Calculated properties

Q: What does ωB97X-D3(BJ) give for gaseous Fe(CO)3(PF3) (name: tricarbonyl(trifluorophosphine)iron) (remark: a ground state's spin is unsure)?
A: The maximum Hirshfeld spin on an individual carbonyl ligand is 0.14 and the Hirshfeld spin population of the PF3 ligand is 0.03.